Computed values

| compound | symmetry | system | method | remark | result |
|---|---|---|---|---|---|
| La-Ir-Pt compound LaIr3Pt2 | No. 191 | point defect V_{La}[0], 36-atom cell | DFT (r2SCAN) | - | mean outward relaxation of the nearest neighbours around the defect -0.054 angstrom; largest host-atom relaxation distance 0.192 angstrom |
| Ge1 Mn2 Si1 Y1 | - | (100) thin film, about 8 Å thick, with Fe for the outermost Mn | AM05 | - | computed energy gap 0.00 eV |
| Hf6PtP2 | P-62m | (10-10) surface, 12.7 Å film | MS-B86bl | - | density of states within about 0.2 eV of the Fermi energy 0.869 states/eV per atom |
| VTaO4 (vanadium tantalum oxide) | No. 14 | - | GAM | doubtful: it includes the strain energy of another functional's geometry | ΔEf -2.17 eV per atom |
| B2 Ir1 La2 N2 Rh1 (001) | No. 115 | 22.5 Å film | optB88-vdW | - | density of states within about 0.2 eV of the Fermi energy 0.234 states/eV per atom |
| La2Zn3GaGe4 (lanthanum zinc gallium germanide) | No. 115 | point defect Zn_{La}[0], 30-atom cell | r2SCAN+SOC | - | density of states within about 0.4 eV of the Fermi energy 0.271 states/eV per atom |
| Cr2Co | I4/mmm | - | HISS | - | density of states within about 0.4 eV of the Fermi energy 0.391 states/eV per atom |
| Sn3Pt2S10 (tin platinum sulfide) | No. 12 | freestanding sheet, 1 layer | HSE06+D3(BJ) | - | conduction band minimum below the vacuum level 4.43 eV |
| Ca2CuO3 (calcium copper oxide) | No. 71 | point defect Na_{Ca}, 1 in 10 | DFT (r2SCAN) | - | substitution energy E_sub 3.00 eV |
| Gd2CoAl4Ge2 | I4/mmm | (001) surface, 9.7 Å film | DFT (r2SCAN) | - | net magnetic moment μ 1.63 μB per atom |
| MnFeCo3Pd3 | C2/m | - | DFT-PBEsol | - | V/N 12.6 Å³/atom |
| Ga5 In2 P3 Sb4 | No. 160 | - | GAM | - | bulk modulus 46 GPa |